Computed values

Task: estimate the diffusion Monte Carlo on cohesion (with LDA's fixed nodes, against r2SCAN+rVV10) result for tetragonal Sr2Ca2Sb2O (I4/mmm).
Answer: diffusion Monte Carlo correction to the cohesive energy -0.32 eV per atom

Task: estimate the r2SCAN+U result for monoclinic Mo9O26 (P2/c) (remark: the magnetic order is undecided).
Answer: maximum on-site magnetic moment 0.20 Bohr magnetons, saturation magnetisation μ_0M_s 0.00 T and lowest energy among non-FM spin configurations, referenced to FM 0.0 meV per magnetic atom